Computed values

When the reaction O-[C4H12NSi]* + TiCl4 → O-TiCl3* + [C4H12NSi]Cl at a full inhibitor layer of bis(dimethylamino)dimethylsilane (bound by SiMe2(NMe2)2 + H* → SiC4H12N* + C2H7N; 2.1 per nm²), less one molecule per cell, on a-SiO<sub>2</sub> (4.1 OH/nm²) (1.45 nm² slab cell, gas phase at 10 Pa) is calculated with transition-state theory on optB88-vdW//r²SCAN+rVV10 (remark: not checked against measurements; one patch of a glass that a learned potential made; the reference layer relaxed to a lower form; the slab has a lower form; with estimated vibrations), the log10 k<sub>fwd</sub> (k<sub>fwd</sub> in s⁻¹, adsorbed reactant) at 250 °C is -2.9.

We ran transition-state theory on HSE06-D3(BJ)//r²SCAN+rVV10 on the reaction SiMe3(NMe2) → SiMe3* + NMe2* (SiMe3(NMe2) = (dimethylamino)trimethylsilane) on aminated monoclinic HfO2(001), with 3.8 bridging NH2 and 3.8 bridging OH per nm² (1.06 nm² cell, gas at 10 Pa) (remark: r2SCAN+rVV10 missed its lab check on sticking probabilities; the slab has a lower form; with estimated vibrations) and found that its log10 k<sub>fwd</sub> (k<sub>fwd</sub> in s⁻¹, adsorbed reactant) at 250 °C is 0.9.

We ran transition-state theory on optB88-vdW//r²SCAN+rVV10 on the reaction [C2H3O2]* + MoO2Cl2 → Cl* + [C2H3O2]MoO2Cl at a full inhibitor layer of acetic acid (bound by AcOH + OH* → C2H3O2* + H2O; 3.4 per nm²), less one molecule per cell, on amorphous WO3 with 4.1 OH per nm² (a model of tungsten's native oxide) (1.46 nm² cell, gas at 10 Pa) (remark: not checked against measurements; from a constrained structure, not a true saddle; one patch of a glass that a learned potential made; with estimated vibrations) and found that its log10 k<sub>fwd</sub> (k<sub>fwd</sub> in s⁻¹, adsorbed reactant) at 400 °C is -2.2.

When the reaction [C6H5N]H* + AlMe2(OiPr) → [C6H5N]AlMe(OiPr)* + CH4 (AlMe2(OiPr) = isopropoxodimethylaluminium) at a full inhibitor layer of aniline (bound by aniline + OH* → C6H6N* + H2O; 4.5 per nm²), less one molecule per cell, on amorphous Al2O3 with 7.2 OH per nm² (1.11 nm² cell, gas at 10 Pa) is calculated with transition-state theory on rev-vdW-DF2//r²SCAN+rVV10 (remark: not checked against measurements; one patch of a glass that a learned potential made; the slab has a lower form; with estimated vibrations), the log10 k<sub>fwd</sub> (k<sub>fwd</sub> in s⁻¹, adsorbed reactant) at 250 °C is 4.1.

When the reaction [C2H3O2]* + Hf(NEtMe)4 → NEtMe* + [C2H3O2]Hf(NEtMe)3* (Hf(NEtMe)4 = tetrakis(ethylmethylamido)hafnium) at a full inhibitor layer of acetic acid (bound by AcOH → C2H3O2* + ½ H2; 7.6 per nm²) on bare Ru(0001) (1.57 nm² cell, gas at 10 Pa) is calculated with transition-state theory on rev-vdW-DF2//r²SCAN+rVV10 (remark: not checked against measurements; a surface atom is drawn up, over an unknown barrier; from a constrained structure, not a true saddle; with estimated vibrations), the log10 k<sub>fwd</sub> (k<sub>fwd</sub> in s⁻¹, adsorbed reactant) at 250 °C is -54.0.

When the reaction AcOH → OAc* + H* (by O-H scission, opening one of the surface's Si-N bonds; AcOH = acetic acid) on a-Si<sub>3</sub>N<sub>4</sub> with 4.3 NH<sub>2</sub>/nm² and 4.3 NH/nm² (1.16 nm² slab cell, gas phase at 10 Pa) is calculated with transition-state theory on rev-vdW-DF2//r²SCAN+rVV10 (remark: this method missed its lab check on sticking probabilities; its edge-sharing tetrahedra may be unusually reactive; one patch of a glass that a learned potential made; the slab has a lower form; with estimated vibrations), the log10 k<sub>fwd</sub> (k<sub>fwd</sub> in s⁻¹, adsorbed reactant) at 250 °C is 8.4.

We ran transition-state theory on optB88-vdW//r²SCAN+rVV10 on the reaction O-H* + Ru(EtCp)2 → O-Ru(EtCp)* + EtCpH (Ru(EtCp)2 = bis(ethylcyclopentadienyl)ruthenium) at a full inhibitor layer of butanethiol (bound by BuSH + OH* → C4H9S* + H2O; 3.0 per nm²) on hydroxylated monoclinic ZrO2(-111), with 4.5 bridging OH per nm² (1.33 nm² cell, gas at 10 Pa) (remark: not checked against measurements; from a constrained structure, not a true saddle; with estimated vibrations) and found that its log10 k<sub>fwd</sub> (k<sub>fwd</sub> in s⁻¹, adsorbed reactant) at 250 °C is -21.2.

We ran transition-state theory on rev-vdW-DF2//r²SCAN+rVV10 on the reaction MoO2Cl2 → MoO2Cl2* (between the inhibitors) at a full inhibitor layer of ethanol (bound by EtOH → C2H5O* + ½ H2; 5.9 per nm²) on bare Mo(110) surface (1.54 nm² slab cell, gas phase at 10 Pa) (remark: not checked against measurements; from a constrained structure, not a true saddle; the adsorbed precursor is ionized, so this holds only at about one per cell; the inhibitors move aside, over an unknown barrier; the top may be a constrained point on the way into the layer; with estimated vibrations) and found that its log10 k<sub>fwd</sub> (k<sub>fwd</sub> in s⁻¹, adsorbed reactant) at 400 °C is 8.8.

We ran transition-state theory on rev-vdW-DF2//r²SCAN+rVV10 on the reaction SiMe3(NMe2) → SiMe3* + NMe2* (SiMe3(NMe2) = (dimethylamino)trimethylsilane) on bare Cu(111) (0.88 nm² cell, gas at 10 Pa) (remark: this method missed its lab check on sticking probabilities; with estimated vibrations) and found that its log10 k<sub>fwd</sub> (k<sub>fwd</sub> in s⁻¹, adsorbed reactant) at 250 °C is -3.6.

When the reaction [C2H3O2]* + HfCp(NMe2)3 → NMe2* + [C2H3O2]Hf(C5H5)(NMe2)2* (HfCp(NMe2)3 = (cyclopentadienyl)tris(dimethylamido)hafnium) at a full inhibitor layer of acetic acid (bound by AcOH → C2H3O2* + ½ H2; 7.4 per nm²), less one molecule per cell, on bare W(110) surface (1.48 nm² slab cell, gas phase at 10 Pa) is calculated with transition-state theory on rev-vdW-DF2//r²SCAN+rVV10 (remark: not checked against measurements; from a constrained structure, not a true saddle; with estimated vibrations), the log10 k<sub>fwd</sub> (k<sub>fwd</sub> in s⁻¹, adsorbed reactant) at 250 °C is -54.9.

When the reaction N-H* + Hf(MeCp)2Me2 → N-Hf(MeCp)Me2* + MeCpH (Hf(MeCp)2Me2 = dimethylbis(methylcyclopentadienyl)hafnium) on AlN(0001) with 3/4 ML NH<sub>2</sub> and 1/4 ML NH<sub>3</sub> on the top-layer Al atoms (1.00 nm² slab cell, gas phase at 10 Pa) is calculated with transition-state theory on HSE06-D3(BJ)//r²SCAN+rVV10 (remark: r2SCAN+rVV10 missed its lab check on sticking probabilities; a higher saddle may lie on the way; a lower path may exist; crowded by its periodic images; the polar slab has an unscreened field; with estimated vibrations), the log10 k<sub>fwd</sub> (k<sub>fwd</sub> in s⁻¹, adsorbed reactant) at 250 °C is -12.7.

We ran transition-state theory on rev-vdW-DF2//r²SCAN+rVV10 on the reaction MoCl5 → MoCl4* + Cl* at a full inhibitor layer of butylamine (bound by BuNH2 → C4H10N* + ½ H2; 5.6 per nm²) on bare TiN(100) (1.78 nm² cell, gas at 10 Pa) (remark: not checked against measurements; from a constrained structure, not a true saddle; the adsorbed precursor is ionized, so this holds only at about one per cell; with estimated vibrations) and found that its log10 k<sub>fwd</sub> (k<sub>fwd</sub> in s⁻¹, adsorbed reactant) at 400 °C is 5.3.

When the reaction [C2H3O2]* + Hf(NMe2)4 → NMe2* + [C2H3O2]Hf(NMe2)3* (Hf(NMe2)4 = tetrakis(dimethylamido)hafnium) at a full inhibitor layer of acetic acid (bound by AcOH → C2H3O2* + ½ H2; 6.8 per nm²) on bare Co(0001) (1.47 nm² cell, gas at 10 Pa) is calculated with transition-state theory on rev-vdW-DF2//r²SCAN+rVV10 (remark: not checked against measurements; from a constrained structure, not a true saddle; with estimated vibrations), the log10 k<sub>fwd</sub> (k<sub>fwd</sub> in s⁻¹, adsorbed reactant) at 250 °C is -21.9.

We ran transition-state theory on HSE06-D3(BJ)//r²SCAN+rVV10 on the reaction [C4H10O3P]H* + Hf(NMe2)4 → [C4H10O3P]Hf(NMe2)3* + HNMe2 (Hf(NMe2)4 = tetrakis(dimethylamido)hafnium) at a full inhibitor layer of butylphosphonic acid (bound by BuPO3H2 + OH* → PC4H10O3* + H2O; 3.4 per nm²) on a-TiO<sub>2</sub> (4.1 OH/nm²) (1.46 nm² slab cell, gas phase at 10 Pa) (remark: not checked against measurements; from a constrained structure, not a true saddle; one patch of a glass that a learned potential made; with estimated vibrations) and found that its log10 k<sub>fwd</sub> (k<sub>fwd</sub> in s⁻¹, adsorbed reactant) at 250 °C is 9.6, its log10(k<sub>rev</sub>/s⁻¹) at 250 °C is 4.0 and its decadic logarithm of the reaction probability per incident molecule at 250 °C is -0.5.

We ran transition-state theory on rev-vdW-DF2//r²SCAN+rVV10 on the reaction O-H* + MoCl5 → O-MoCl4* + HCl at a full inhibitor layer of butylphosphonic acid (bound by BuPO3H2 + OH* → PC4H10O3* + H2O; 4.7 per nm²), less one molecule per cell, on amorphous Ta2O5 with 4.7 OH per nm² (1.27 nm² cell, gas at 10 Pa) (remark: not checked against measurements; from a constrained structure, not a true saddle; one patch of a glass that a learned potential made; the reference layer relaxed to a lower form; the slab has a lower form; with estimated vibrations) and found that its log10 k<sub>fwd</sub> (k<sub>fwd</sub> in s⁻¹, adsorbed reactant) at 400 °C is -4.6.